DFT-LDA gives the (11-20) surface of C40 TaSi2 [P6422] (5.6 Å film) (remark: doubtful: it includes the strain energy of another functional's geometry) a surface energy of 2.79 J/m2.

r2SCAN+rVV10 predicts that the rhombohedral Co4 Rh3 (112̄0) surface [R3̄m, #166] (5.2 Å film) has a surface energy of 2.65 J/m2.

DFT (PBEsol) gives the tetragonal Rh3 W1 (100) surface [I4/mmm, #139] (7.6 Å film) a surface energy of 3.07 J/m2.

DFT (r2SCAN) gives the (101) surface of La3V2N6 [I4/mmm] (11.4 Å film) a surface energy of 1.29 J/m2.